Calculated properties

Task: estimate the ωB97M-V/C-PCM//B3LYP-D4 result for F⁻-induced scission of the Si-Cl bond of the halogen-etched Si model cluster Si(SiH₃)₃-Cl in water (associative pathway, 2 additional explicit waters, etchant concentration 1 mol/L) (remark: this method missed its lab check; no saddle was found, so a constrained structure stands in for it).
Answer: ΔG‡(TS2) with respect to the separated reactants for Si–Cl bond scission at 25 °C -19.1 kJ mol⁻¹

Q: What does optB88-vdW//r2SCAN+rVV10 give for the reaction [C6H5N]H* + CoCp2 → [C6H5N]Co(C5H5)* + CpH (CoCp2 = bis(cyclopentadienyl)cobalt) at a full inhibitor layer of aniline (bound by aniline → C6H6N* + ½ H2; 2.0 per nm²) on Co(0001) (clean surface) (in-plane cell area 1.47 nm²) (remark: not checked against measurements; a spectator ligand has slipped on or left its metal; its electronic state is in doubt)?
A: The reaction barrier from the adsorbed state is 1.73 eV.

Task: estimate the r2SCAN result for a-In-Zn-O (In:Zn = 1:5) containing an H_i defect (structure 5, 150 atoms per cell, E_F = E_C, μ = ½E(H₂)) (remark: a learned potential made the glass; not checked against measurements).
Answer: formation energy of the energetically most favourable site, charge +1 -1.14 eV and defect formation energy at the lowest-energy site (q = -1, only the hydride counted for q = -1) 1.02 eV

Q: What does r2SCAN give for the vacancy-Sn pair (V_{O}–Sn_{Ga}) in β-Ga₂O₃ (net charge +1, O and Ga sites with O–Ga bond lengths of 1.84–1.94 Å (×3) and 1.84–1.87 Å (×4) respectively) (remark: such values missed their lab check)?
A: The initial-state O 1s core-level shift (CLS) in binding energy vs. pristine bulk, mean over 2 atoms 3.3 Å from the defect centre is 0.51 eV and the initial-state O 1s core-level shift (CLS) in binding energy vs. pristine bulk, mean over 2 atoms 4.5 Å from the defect centre is 0.51 eV.

Task: estimate the ωB97M-V//r2SCAN+rVV10 result for the reaction Ga(CH3)3(g) + H* → Ga(CH3)2* + CH4(g) (exchange with a surface group; the molecule's C atom bonds to the surface group's H atom, and the rest of the molecule stays on the surface) at a surface P atom on H-terminated InP(001)-(2×2) (1 H/dimer, cell area 1.39 nm²) (remark: not checked against measurements).
Answer: energy barrier measured from the adsorbed state 1.27 eV, TS energy vs. separated reactants 0.32 eV and reverse barrier from the adsorbed products 1.52 eV

Q: What does B3LYP-D4/C-PCM give for the second transition state in the aqueous cleavage of the Si-O bond of Si(OSiH3)2F-OSiH3 (a cluster model of SiO2) by water (helped by F⁻) (3 further explicit waters, etchant at 1 mol/L, associative path; at this point: 2 H transfers)?
A: The distance between the central Si and the leaving O is 1.665 Å and the abs(ν_imag) is 612 cm^-1.

Task: estimate the optB88-vdW//r2SCAN+rVV10 result for the reaction WF6 → WF5* + F* at a full inhibitor layer of aniline (bound by aniline + OH* → C6H6N* + H2O; 4.5 per nm²) on amorphous Al₂O₃ with 7.2 OH/nm² (in-plane cell area 1.11 nm²) (remark: not checked against measurements; one patch of a glass that a learned potential made; the slab has a lower form).
Answer: E(adsorbed products) − E(separated reactants) 2.00 eV

Task: estimate the transition-state theory on r2SCAN+rVV10 result for the reaction [C2H3O2]* + Ru(EtCp)(dmpd) → dmpd* + [C2H3O2]Ru(EtCp)* (Ru(EtCp)(dmpd) = (2,4-dimethylpentadienyl)(ethylcyclopentadienyl)ruthenium) at a full inhibitor layer of acetic acid (bound by AcOH → C2H3O2* + ½ H2; 5.6 per nm²) on pristine TiN(100) (1.78 nm² slab cell, gas phase at 10 Pa) (remark: not checked against measurements; from a constrained structure, not a true saddle; with estimated vibrations).
Answer: log10 of the reactive sticking coefficient at 250 °C -54.4